Calculated properties

When CHC* → CH* + C* on Hf/N-terminated HfN(100) is calculated with rev-vdW-DF2 (remark: the program warned about an electronic state), the C···C distance in the TS, breaking bond is 2.46 Å, the transition-state imaginary-mode wavenumber with immobile slab atoms, sign dropped is 348 1/cm, the net charge on the adsorbate at the saddle point (Bader partitioning) is -1.28 e and the ΔE$_{ZPE}$‡ for the forward reaction is -0.06 eV.